DFT results

## ScTa3N6(20-1) surface [P21/m]
r2SCAN meta-GGA results
surface energy per unit area: 1.25 J/m2

## Pd5Si2 [C2/c], (11-1) surface
r2SCAN meta-GGA results
surface energy per unit area: 1.39 J/m2